Within CHGNet 0.3.0 (machine-learned potential), ErAuCu4 [F-43m] (biaxial ε_∥ = -2.4%, (001) plane) is found to have a ΔE vs. the undeformed cell of 5.811 meV/atom and a mean in-plane stress (negative in compression) of -2.559 GPa.